monoclinic ZrO2 [P21/c], F on O's site next to Sr on Zr's site, charge 0, spin 1/2, on the O site with 3 Zr at a mean 2.09 Å, about C1 symmetry, nucleus: Zr with 7 O at 2.05 to 2.25 Å, 3.12 Å from the atom with the most spin by hybrid DFT (HSE06) (remark: this charge is never the stable one; the isotropic part is numerically unsure by about 3 MHz; the isotropic part lacks core polarization) -> isotropic ⁹¹Zr hyperfine coupling a 4.19 MHz